Calculated properties

(111) cleavage with In replacing Rh atoms at the fracture plane in Rh (space group Fm-3m, No. 225) (4.0 In per nm² or 1 per 4 primitive cells of the plane, neutral cell, cut between atomic planes 2.19 Å apart) was studied in r2SCAN+rVV10 on r2SCAN geometries (remark: the same calculation in r2SCAN missed its lab check; r2SCAN probably overstates the clean faces' magnetism), where its E_seg per In atom (bulk → relaxed cleavage surface, negative values weaken cohesion) equals -1.20 eV and its relative shift of the relaxed separation work from the pure-crystal value equals -14.4 %.